First-principles data

Task: estimate the r2SCAN result for an O vacancy (V_O) in alpha-Al2O3 in R-3c (defect charge of +2).
Answer: Bader charge of Al (mean over 4 atoms 2.2 Å from the defect's centre) 2.48 e, Bader charge of O (mean over 2 atoms 2.4 Å from the defect's centre) -1.68 e, Bader charge of O (mean over 4 atoms 2.6 Å from the defect's centre) -1.67 e, Bader charge of O (mean over 2 atoms 2.7 Å from the defect's centre) -1.67 e, Bader charge of O (mean over 3 atoms 2.8 Å from the defect's centre) -1.67 e and Bader charge of O (one atom 2.9 Å from the defect's centre) -1.67 e

Q: What does r2SCAN give for a Zn atom (bonded to 4 O; 3.65 Å from the defect) at interstitial H (charge -1; as a hydroxyl; nearest metals Zn at 2.4 Å, Zn at 2.6 Å, In at 2.8 Å, Zn at 3.2 Å and In at 3.3 Å) in low-density a-InGaZnO4 (ρ = 5.53 g/cm³) (remark: such values missed their lab check; a learned potential made the glass; metals trap two of the electrons, and in HSE06 such forms are almost never as stable as charge +1)?
A: The quadrupole coupling C_Q of ⁶⁷Zn is -15.0 MHz and the field-gradient asymmetry η is 0.14.

Q: What does HSE06 on r2SCAN geometries give for a Zn atom (bonded to 4 O; 3.38 Å from the defect) at interstitial H (charge +1; as a hydroxyl; nearest metals Ga at 2.3 Å, Zn at 2.4 Å, Ga at 3.3 Å, Zn at 3.3 Å and Zn at 3.4 Å) in amorphous indium gallium zinc oxide with an atomic ratio of In:Ga:Zn = 1:3:2 (remark: such values missed their lab check; a learned potential made the glass)?
A: The quadrupole coupling C_Q of ⁶⁷Zn is -7.9 MHz.

Task: estimate the scalar-relativistic MP2 result for an isolated neutral Ni–As atom pair (state: lowest found, energy reference: free atoms) (remark: not checked against measurements).
Answer: interaction energy (0.25 Å apart) 9523.4 eV, interaction energy (0.8 Å apart) 277.8 eV, interaction energy (0.9 Å apart) 164.9 eV, interaction energy (1 Å apart) 94.97 eV, interaction energy (1.1 Å apart) 55.67 eV and interaction energy (1.2 Å apart) 32.64 eV

Task: estimate the rev-vdW-DF2 result for substitutional Ag at the Mo site 1.1 Å below the Si-terminated (112) surface of tetragonal MoSi2 (remark: this method missed its lab check on pure metals; metastable, as a structure with a displaced host atom lies lower).
Answer: substitution energy (Ag taken from solid Ag, Mo returned to solid Mo) 2.72 eV and segregation energy (from the like site 5.0 Å deep, negative if this site is favored) -0.87 eV

Task: estimate the r2SCAN+rVV10 result for a Pca2_1 Hf0.5Zr0.5O2 (111) slab in vacuum (5 cation layers) (P ∥ c, alternating Hf/Zr planes, 4 HF(ads)/45 Å² on each face) (remark: not checked against measurements).
Answer: polar displacement in the film's middle as a share of the bulk's (along the bulk's direction) 77 %, polar displacement of the cations relative to the anions in the film's middle (in-plane magnitude) 0.227 Å and polar displacement of the cations relative to the anions in the film's middle (toward the positive face) 0.063 Å

Q: What does r2SCAN give for interstitial H next to interstitial H in 3C-SiC in F-43m (in its lowest form at each charge) (remark: the pair may not be bound; not checked against measurements)?
A: The transition level above valence band (+2/0) is 0.41 eV, the pressure coefficient of the transition level's height above the valence band (+2/0) is 11 meV/GPa and the pressure coefficient of the transition level's depth below the conduction band (+2/0) is -13 meV/GPa.

Task: estimate the detailed balance with unit sticking on optB88-vdW//rev-vdW-DF2 result for AlHI2 on the Al-terminated (100) surface of RuAl (remark: the same calculation in rev-vdW-DF2 missed its lab check on binding energies).
Answer: log10 of the desorption rate constant in s⁻¹ (200 °C) -11.1, log10 of the desorption rate constant in s⁻¹ (300 °C) -6.1 and log10 of the desorption rate constant in s⁻¹ (400 °C) -2.6

Task: estimate the transition-state theory on rev-vdW-DF2//r2SCAN+rVV10 result for tricarbonyl(cycloheptatriene)molybdenum adsorbed on a full inhibitor layer of trimethoxy(propyl)silane (bound by Si(nPr)(OMe)3 + H* → SiC5H13O2* + CH4O; 2.8 per nm²) on amorphous SiO2 with 4.1×10¹⁴ OH/cm² (1.45 nm² periodic slab, gas held at 10 Pa) (remark: not checked against measurements; one patch of a glass that a learned potential made; the slab has a lower form; with estimated vibrations).
Answer: log10 of the equilibrium fractional coverage by the intact molecule, ignoring reactions (250 °C) -9.6

Task: estimate the rev-vdW-DF2//r2SCAN+rVV10 result for AlN(10-10), with one NH2 on each top Al and one H on each top N, after replacing 4.3 NH2 per nm² by F (cell area 0.93 nm²).
Answer: shift of the vacuum level from the unmodified surface (against the potential deep in the slab) 1.37 eV

Task: estimate the RPBE+D4 result for diffusion of the Si vacancy in bulk B20 CoSi (remark: the same calculation in r2SCAN missed its lab check; not relaxed in its magnetic state).
Answer: migration barrier 1.17 eV

Task: estimate the r2SCAN+rVV10 result for a t-ZrO2 (101) slab in vacuum (P42/nmc, 5 cation layers) (Miller indices referred to a 3.6 × 3.6 × 5.2 Å cell, under -1.5% biaxial strain, clean surfaces) (remark: this method missed its lab check).
Answer: change from the bulk in the spacing between cation layers 1 and 2 (counted from the surface, mean of both faces) -2.6 % and change from the bulk in the spacing between cation layers 2 and 3 (counted from the surface, mean of both faces) -0.9 %

Task: estimate the rev-vdW-DF2 result for the bond scission of adsorbed AlH(CH3)Br that gives AlHBr* and CH3* on the Al-terminated (110) surface of Al3Ta (remark: this method puts whole depositions too far uphill).
Answer: reaction energy (each species adsorbed separately) 0.70 eV

Q: What does one-shot HSE06 on r2SCAN+rVV10 orbitals and geometries give for polar o-HfO2 (010) (bulk Pmn2_1, free-standing slab, 4 cation layers) (Miller indices referred to a 3.4 × 5.1 × 3.8 Å cell, clean surface) (remark: not checked against measurements; the k-mesh can miss a band edge)?
A: The electron affinity (from the bulk band edge, mean of both faces) is 3.12 eV.

Q: What does r2SCAN+rVV10//rev-vdW-DF2 give for the reaction MoO2(NH)Cl* → MoO2Cl* + NH* on Mo/N-terminated β-Mo2N(001) (remark: this method puts whole depositions too far uphill; the program warned about an electronic state)?
A: The reaction energy (each species adsorbed separately) is 0.25 eV.

Task: estimate the ωB97M-V/C-PCM//B3LYP-D4 result for the aqueous cleavage of the Si-Cl bond of Si(OSiH3)2(OH)-Cl (a cluster model of SiO2 with leftover Cl) by water (helped by HF) (associative pathway, 3 additional explicit waters, etchant concentration 1 mol/L) (remark: this method missed its lab check).
Answer: Gibbs energy of the reactant complex relative to the separated reactants (25 °C) 29.8 kJ/mol, Gibbs energy of the first transition state relative to the separated reactants (Si-O forms and H transfer, 25 °C) 55.0 kJ/mol, Gibbs energy of the intermediate relative to the separated reactants (adduct, 25 °C) 38.7 kJ/mol, Gibbs energy of the second transition state relative to the separated reactants (Si-Cl breaks and H transfer, 25 °C) 45.6 kJ/mol and Gibbs energy of the product complex relative to the separated reactants (25 °C) -7.1 kJ/mol

Q: What does ωB97X-D3(BJ) give for the transition state of the gas-phase oxidative addition Ru(C2H5)Cp(CO) + CH3OH → RuH(C2H5)(CH3O)Cp(CO) (along the singlet reaction coordinate)?
A: The O-H distance (breaking bond) is 1.52 Å, the O-H Mayer bond order (breaking bond) is 0.21, the Ru-O distance (forming bond) is 2.11 Å, the Ru-O Mayer bond order (forming bond) is 0.55, the Ru-H distance (forming bond) is 1.58 Å and the Ru-H Mayer bond order (forming bond) is 0.66.

Q: What does HSE06 on r2SCAN+rVV10 geometries give for polar orthorhombic (Pca21) Hf0.5Zr0.5O2 with Sc on 6.25% of the cation sites and compensating vacancies on 1.56% of the O sites ((111) film, +2% biaxial strain, Hf15Zr15Sc2O63 SQS cell, homogeneous polarization switching with polar and spacer layers interchanged) (remark: not checked against measurements)?
A: The switching barrier is 31.8 meV per formula unit.

Q: What does ωB97X-D3(BJ) give for gaseous SiHF2Br (name: bromodifluorosilane)?
A: The zero-point energy is 0.444 eV, the lowest harmonic wavenumber is 200 cm-1 and the highest harmonic wavenumber is 2357 cm-1.

Q: What does r2SCAN-D4//ωB97X-D3(BJ) give for the gas-phase ligand exchange Pt(MeCp)(CH3)3 + Al(CH3)2Cl → Pt(MeCp)(CH3)2Cl + Al(CH3)3 (remark: not checked against measurements)?
A: The reaction enthalpy at 298 K is 97.8 kJ/mol.

Q: What does PBEsol + Boltzmann transport with a constant mean free path give for LiIr intermetallic in P-6m2 (at the r2SCAN equilibrium geometry) (remark: the same calculation in r2SCAN missed its lab check; so anisotropic that a polycrystal's value can lie far from the mean; numerically unsure, as it hardly conducts in one direction)?
A: The apparent carrier density from the size of the mean Hall coefficient at 295 K is 5.69 ×10²² cm⁻³.

Q: What does PBEsol ΔSCF on r2SCAN+rVV10 geometries give for a surface Pt atom (bonded to 9 Pt, and to Ru of the adsorbate; level with the adsorbate-free surface's top heavy atom) beside the adsorbed product of the step Ru(dmbd)(CO)3 → Ru(dmbd)(CO)2* + CO* (dmbd = 2,3-dimethylbutadiene) on bare (111)-oriented platinum surface (surface coverage 0.94 nm⁻²) (remark: its lab check passed, but had no case like this; the program warned about the relaxation's electronic state; the product may have lower forms)?
A: The core-level Pt 4f7/2 binding energy (from the Fermi level, calibrated to one measured line) is 71.10 eV and the core-level Pt 4f7/2 binding-energy shift (relative to the substrate's own line) is 0.04 eV.

Task: estimate the ωB97X-D3(BJ) result for the gas-phase reaction MoOCl4 + SiF(OSiH3)3 → MoOCl3F + SiCl(OSiH3)3 (second reactant: a molecular model of a fluoride; surface modeled: silica).
Answer: Mo-Cl distance (reacting bond in the first reactant) 2.27 Å, Mo-Cl Mayer bond order (reacting bond in the first reactant) 1.09, Hirshfeld charge on the Mo in the first reactant 0.82 e, Si-F distance (reacting bond in the second reactant) 1.58 Å, Si-F Mayer bond order (reacting bond in the second reactant) 1.22 and Hirshfeld charge on the Si at the reaction site in the second reactant 0.63 e

Task: estimate the binary-encounter-Bethe (BEB) theory on Hartree-Fock orbitals with an ωB97M-V threshold result for gaseous Co(acac) (name: (acetylacetonato)cobalt) (remark: not checked against measurements; Hartree-Fock's electronic state may differ from DFT's).
Answer: total electron-impact ionization cross section at 50 eV 14.3 Å², total electron-impact ionization cross section at 70 eV 15.6 Å², total electron-impact ionization cross section at 100 eV 15.7 Å², total electron-impact ionization cross section at 200 eV 13.3 Å², total electron-impact ionization cross section at 500 eV 8.30 Å² and total electron-impact ionization cross section at 1000 eV 5.18 Å²